Within optB88-vdW//rev-vdW-DF2, the reaction BC* → B* + C* on Si-terminated PtSi(011) (axes b < a < c) (remark: the same calculation in rev-vdW-DF2 missed its lab check; the surface itself rearranges; a much lower path may exist) is found to have an energy barrier for the surface reaction from the adsorbed initial state of 2.19 eV. the Rh(CH2CHCH)(CO)2* fragmentation step giving Rh(CO)2* + CH2CHCH* on an Rh(111) slab was studied in optB88-vdW//rev-vdW-DF2 (remark: the same calculation in rev-vdW-DF2 missed its lab check; DFT didn't follow the whole path), where its energy barrier for the surface reaction from the adsorbed initial state equals 0.65 eV. CH2C(O)CHCHCH* → CH2C(O)CHCCH* + H* on Mo(110) was studied in r2SCAN+rVV10//rev-vdW-DF2 (remark: the same calculation in rev-vdW-DF2 missed its lab check), where its energy barrier for the surface reaction from the adsorbed initial state equals 0.63 eV. the reaction HfHN* → HfN* + H* on Hf/N-terminated HfN(100) was studied in r2SCAN+rVV10//rev-vdW-DF2 (remark: the same calculation in rev-vdW-DF2 missed its lab check; the program warned about an electronic state), where its energy barrier for the surface reaction from the adsorbed initial state equals 0.87 eV.